First-principles data

r2SCAN gives the (021) face of KV4O10 (Cmcm, No. 63) (O (out of 3 O) termination above O) a WF of 6.9 eV. r2SCAN gives the (110) face of TbMgCo4 (F-43m, No. 216) (2 Co termination above TbMgCo2) a WF of 3.9 eV. r2SCAN gives the (10-10) face of LaYPt2Ga2 (P-3m1, No. 164) (a half-occupied layer of LaY termination above PtGa) a WF of 2.7 eV. r2SCAN predicts that the (110) face of Fe3Al8 (C2/c, No. 15) (Al termination above FeAl) has a WF of 4.1 eV. r2SCAN predicts that the (0001) surface of Mn3Ru3ZnP4 (P-6m2) (ending in Mn3ZnP over Ru3P3) has a WF of 3.9 eV. r2SCAN gives the (20-1) face of Nb2S3 (P21/m, No. 11) (a half-occupied layer of Nb termination above a half-occupied layer of S, S and 2 S) a WF of 4.1 eV. r2SCAN gives the (100) face of half-Heusler MgCuSn (Cu termination above MgSn) a WF of 4.0 eV. r2SCAN gives the (0001) face of FeNb3S6 (P6322, No. 182) (3 S termination above 3 Nb) a WF of 6.2 eV.